Calculated properties

## Fe₃CoB₃ in Pmc2₁, orthorhombic
DFT (r2SCAN) results
remark: the magnetic order is undecided
largest atomic moment: 2.67 μB
magnetisation: 1.45 T
size of the spin polarisation at Fermi level: 31 %
lead of parallel spins over the best other order: 0.0 meV per magnetic atom

## FeN (iron mononitride) in F4̄3m, cubic
DFT (r2SCAN) results
largest atomic moment: 3.18 μB
magnetisation: 0.00 T
lead of parallel spins over the best other order: -261 meV per magnetic atom

## CrIr₂MoO₁₀ in Pc, monoclinic
DFT (r2SCAN) results
remark: the magnetic order is undecided
largest atomic moment: 0.34 μB
magnetisation: 0.00 T
size of the spin polarisation at Fermi level: 0.00 %

## Fe2InIrO6 in P-3m1
DFT (r2SCAN) results
largest atomic moment: 3.61 μB
magnetisation: 0.00 T
lead of parallel spins over the best other order: -236 meV per magnetic atom

## Co₂GeO₄ (cobalt orthogermanate) in I4̄2d, tetragonal
DFT (r2SCAN) results
largest atomic moment: 2.42 μB
magnetisation: 0.00 T
lead of parallel spins over the best other order: -24 meV per magnetic atom
expt.: Co2GeO4 (cubic, Fd-3m): ordered moment = 3.2 μB (for Co, 4.2 K)

## CrAs in P4/nmm
r²SCAN+rVV10 results
remark: the magnetic order is undecided
largest atomic moment: 2.99 μB
magnetisation: 0.00 T
size of the spin polarisation at Fermi level: 0.00 %
lead of parallel spins over the best other order: -3 meV per magnetic atom
expt.: CrAs (MnP type, Pnma): ordered moment = 1.7 μB (for Cr); CrAs (zincblende, F-43m): saturation magnetisation = 0.704 T

## Mn₇SiO₁₆ in Cmmm, orthorhombic
r²SCAN+U results
largest atomic moment: 2.52 μB
magnetisation: 0.16 T
lead of parallel spins over the best other order: -28 meV per magnetic atom

## Mn2Au3Si in P21/m
DFT (r2SCAN) results
largest atomic moment: 4.31 μB
magnetisation: 0.00 T
size of the spin polarisation at Fermi level: 0.00 %
lead of parallel spins over the best other order: -94 meV per magnetic atom

## LiZrCo₄ in F4̄3m, cubic
DFT (r2SCAN) results
largest atomic moment: 1.66 μB
magnetisation: 0.78 T
size of the spin polarisation at Fermi level: 70 %
lead of parallel spins over the best other order: 71.4 meV per magnetic atom

## Mn₂FeWO₆ in P1, triclinic
r²SCAN+U results
largest atomic moment: 4.17 μB
magnetisation: 0.00 T
lead of parallel spins over the best other order: -31 meV per magnetic atom

## NiGaSbS₄ in Pnma, orthorhombic
r²SCAN+rVV10 results
largest atomic moment: 1.43 μB
magnetisation: 0.00 T
lead of parallel spins over the best other order: -9 meV per magnetic atom

## Ti₃RuGa₂Ge₃ in Amm2, orthorhombic
DFT (r2SCAN) results
largest atomic moment: 0.49 μB
magnetisation: 0.09 T
size of the spin polarisation at Fermi level: 36 %
lead of parallel spins over the best other order: 5 meV per magnetic atom